Calculated properties

## otherwise H-covered Si(110), band of the Si-H stretch of SiH bonded to three Si (one mode per cell) at the reacting site after the step SiH2CH3* → SiH* + CH4(g) (at two bonded surface atoms (Si-SiH2CH3 and Si-H)), 1.3 nm² cell
PBEsol results
remark: the product may have lower forms
⟨d⟩ of the stretching bonds: 1.507 Å

## β-Si3N4(0001) covered with NH2 (6.0 nm⁻²) and NH (6.0 nm⁻²), band of the symmetric N-H stretch of weakly hydrogen-bonded NH2 bonded to Si (4 modes per cell) at the reacting site before the step N-H* + Hf(MeCp)2Me(OMe) → N-Hf(MeCp)2(OMe)* + CH4, 1.5 nm² cell
r2SCAN+rVV10 results
⟨d⟩ of the stretching bonds: 1.011 Å
Cartesian IFC between the bonded atoms in the bond direction: 41.8 eV/Å²
hydrogen-to-nitrogen distance in the hydrogen bond: 2.24 Å

## SiO2 (amorphous, surface OH: 4.1 nm⁻²), band of the symmetric C-H stretch of CH3 bonded to N (4 modes per cell) at the reacting site before the step O-H* + O-Hf(C5H5)(NMe2)2* → (O)2Hf(C5H5)(NMe2)* + HNMe2 (earlier: HfCp(NMe2)3 binds at O-H and loses NMe2 as HNMe2), 1.5 nm² cell
PBEsol results
remark: one small patch, and a learned potential made the glass
⟨d⟩ of the stretching bonds: 1.110 Å

## hydroxylated (-111) surface of monoclinic HfO2 with 2.3 terminal OH/nm² and 2.3 bridging OH/nm², band of the Hf-O stretch of OH bonded to two Hf (mixed with the skeletal bend at Hf bonded to three Br and three O; one mode per cell) at the reacting site after the step O-H* + HfBr4 → O-HfBr3* + HBr, 1.3 nm² cell
r2SCAN+rVV10 results
remark: the product may have lower forms
⟨d⟩ of the stretching bonds: 2.142 Å
Cartesian IFC between the bonded atoms in the bond direction: 6.5 eV/Å²